- SrPbLaTaO6 (space group #8): HSE06 average distance from the Pb site to its 5 nearest neighbors 2.571 Å